Simulation summary

Q: What does r²SCAN+U give for Co2LaNaO5 (P212121, #19)?
A: The bulk elastic modulus is 117 GPa.

Task: estimate the DFT (r2SCAN) result for half-Heusler BiPdZr.
Answer: bulk elastic modulus 109 GPa

Task: estimate the r²SCAN+rVV10 result for In2CaS4 (Fddd, #70).
Answer: bulk elastic modulus 45 GPa

Task: estimate the DFT (r2SCAN) result for Na3Ga3As4O12 (I-43d).
Answer: bulk elastic modulus 51 GPa

Q: What does DFT (r2SCAN) give for Li2Si4O9 (P-1, #2)?
A: The bulk elastic modulus is 55 GPa.

Q: What does DFT (r2SCAN) give for Nd3NS3 (Pnma)?
A: The bulk elastic modulus is 60 GPa.

Task: estimate the DFT (r2SCAN) result for Mo4TaBa5O9F21 (P1, #1).
Answer: bulk elastic modulus 38 GPa

Q: What does DFT (r2SCAN) give for KPd4Pt4Si8 (P4)?
A: The bulk elastic modulus is 124 GPa.